Calculations on 2H-silicon (uniaxial strain ε = +2.4% along [1$\bar{1}$00]) with CHGNet 0.3.0 (machine-learned potential) yield a lowest zone-center optical phonon frequency (negative if imaginary) of 146.3 cm-1. Calculations on Ni$_2$MnGa [Fm$\bar{3}$m, cubic] (+1.5% equibiaxial strain in (111)) with MACE-MPA-0 (machine-learned potential) yield an E$_{strain}$ of 5.982 meV per atom and an avg. in-plane stress (+ = tension) of 5.041 GPa. Calculations on half-Heusler TiNiSn [F-43m] with TASK yield a computed E$_{gap}$ of 0.6 eV. Calculations on PbGe$_7$ [P3m1, trigonal] (+3.6% [1$\bar{1}$00] uniaxial strain, lateral dimensions fixed) with GFN1-xTB (tight binding) yield a computed E$_{gap}$ of 0.0 eV. With MACE-MPA-0 (machine-learned potential), we obtain for Ag$_{12}$Sn$_3$Sb [Pmm2, orthorhombic] (uniaxial strain ε = -1.5% along [100]) a V/N of 20 Å³ per atom. Calculations on La2ScAlO6 [R-3] (+1.6% biaxial strain in the (0001) plane, other dimensions held) with SevenNet-l3i5+D3(BJ) (machine-learned potential) yield an E$_{strain}$ of 8.146 meV per atom and an avg. in-plane stress (+ = tension) of 6.534 GPa. Calculations on RuFe3C4 [R3] (-1.5% biaxial strain in the (11-20) plane) with LDA yield a cell length c of 6.873 Å, a D$_{calc}$ of 7.852 g/cm³, an average distance from each atom to its closest neighbor of 1.871 Å, a shortest center-to-vertex distance in the Ru coordination polyhedron of 1.948 Å, a longest Ru bond length in the first coordination shell of 2.020 Å and an out-of-plane strain normal to (11$\bar{2}$0) of 0.519 %. With PBE, we obtain for L12 NiPd$_3$ (keeping the Al$_3$Ni lattice) an average DOS within approximately ±0.2 eV of the Fermi level of 1.798 states/eV per atom, a spin polarization ratio near the Fermi energy of -54.88 %, a G$_H$ of 58.74 GPa, a Hill Young's modulus E$_H$ of 158.7 GPa, a second-order elastic constant C$_{11}$ of 224.6 GPa and a second-order elastic constant C$_{12}$ of 154.1 GPa.